Calculated properties

According to HSE, ScCuMg2S4 in Pmm2 has a calculated E_g of 1.77 eV.
At the OFR2 level, ScB3N4 in P-43m (chemically ordered, P-43m) shows a median of the energy distribution of optical transitions of 8.200 eV.